Simulation summary

Crystal & Symmetry & Functional & Remark & Energy of mixing from AgHgTeI and AuHgTeI in the Pmma structure [meV/atom] \\
\hline
AgAuHg2Te2I2 & Pmc21 & DFT (r2SCAN) & doubtful: it includes the strain energy of another functional's geometry & -0.301 \\